crystal; space group; theory; valence-band spin splitting Δ_v [meV]; k-linear spin-splitting coefficient of the valence band [eV Å]; CB spin splitting [meV]; conduction band spin splitting parameter α_c [eV Å]
ZnC4N4H2S6; #60; r2SCAN+SOC; 0.00; 0.00; 0.00; 0.00
C12H10Cl2N2S2; #14; r2SCAN+SOC; 0.00; 0.00; 0.00; 0.00